We ran r2SCAN on a hexagonal Cr<sub>4</sub>ZrN<sub>5</sub>(10-11) slab (No. 194) and found that its γ<sub>surf</sub> is 2.70 J/m². When tetragonal Hf<sub>4</sub>ZrC<sub>4</sub> (No. 87) is calculated with r2SCAN, the magnetic moment is 0.00 Bohr magnetons per atom. When a tetragonal HfRu<sub>2</sub>Si<sub>2</sub>(0 0 1) slab (No. 139) is calculated with r2SCAN (remark: on (001), next to Hf and Si), the E<sub>a</sub>(H<sub>2</sub>* dissociation, r2SCAN) is 0.25 eV, the DFT-r2SCAN transition-state energy for bond cleavage in H<sub>2</sub> is -0.07 eV and the E<sub>FS</sub>(H<sub>2</sub> dissociation, adjacent fragments, r²SCAN) is -0.38 eV. When hexagonal V<sub>4</sub>Se<sub>3</sub>S (No. 187) is calculated with r2SCAN, the compression modulus is 89 GPa. When a rhombohedral InPaO<sub>3</sub>(01-12) slab (No. 160) is calculated with r²SCAN+rVV10 (remark: may be polar), the γ<sub>surf</sub> is 1.27 J/m². We ran HSE06 on orthorhombic CsLu<sub>2</sub>CuTeSe<sub>3</sub> (No. 36) and found that its theoretical bandgap energy is 1.51 eV. When a tetragonal MnNb<sub>2</sub>O<sub>3</sub>(2 2 1) slab (No. 123) is calculated with PBEsol, the γ<sub>surf</sub> is 1.93 J/m². When cubic Cs<sub>2</sub>AgBiBr<sub>6</sub> (No. 225) is calculated with r²SCAN+rVV10, the mass per unit volume is 4.97 g/cc, the energy above the lowest-energy combination of other phases is -5 meV per atom and the cohesive energy E<sub>c</sub> is 2.92 eV per atom. When an interstitial hydrogen atom (H<sub>i</sub>) in rhombohedral Mg<sub>3</sub>SiTe (No. 166) is calculated with the study of a defect (r²SCAN+rVV10, against HSE06's band edges), the defect formation energy E<sub>f</sub> (E<sub>F</sub> at midgap, most favorable chemical potentials) is 1.47 eV. We ran r2SCAN on a rhombohedral Zr<sub>9</sub>Ta<sub>7</sub>N<sub>24</sub>(40-41) slab (No. 148) and found that its γ<sub>surf</sub> is 1.16 J/m². We ran r²SCANh on triclinic Hg<sub>5</sub>Cd<sub>11</sub>P<sub>32</sub> (No. 1) and found that its ΔE<sub>f</sub> is -0.15 eV per atom. We ran r2SCAN on a rhombohedral YInTe<sub>2</sub>(0001) slab (No. 166) (remark: may be polar) and found that its γ<sub>surf</sub> is 0.47 J/m². When monoclinic LuMnSi<sub>2</sub> (No. 12) is calculated with r2SCAN, the compression modulus is 100 GPa. When tetragonal Mn<sub>2</sub>Fe<sub>2</sub>BSb<sub>2</sub> (No. 87) is calculated with r2SCAN, the mass per unit volume is 7.66 g/cc, the energy above the lowest-energy combination of other phases is 146 meV per atom, the cohesive energy E<sub>c</sub> is 3.96 eV per atom and the density of states at the Fermi level is 0.49 per eV per atom. We ran r2SCAN on hexagonal La<sub>5</sub>Ni<sub>2</sub>Si<sub>3</sub> (No. 176) and found that its mean atomic volume is 24.8 A^3/atom. We ran r2SCAN on orthorhombic TiV<sub>2</sub>Tc<sub>2</sub>Co (No. 51) and found that its rigidity modulus is 108 GPa and its E is 280 GPa.